Computed values

- amorphous indium-gallium oxide (2:1 In:Ga), 48 In atoms, defect-free, quenched sample 5: r2SCAN (remark: not checked against measurements; a learned potential made the glass) standard deviation over atoms of the initial-state In 1s shift 0.28 eV, lowest initial-state In 1s binding-energy shift (relative to their mean) -0.48 eV, highest initial-state In 1s binding-energy shift (relative to their mean) 0.72 eV